Simulation summary

MGGAC run on Ti3Mo2Al (space group #123) finished: density of states within about 0.2 eV of the Fermi energy = 0.937 states/eV per atom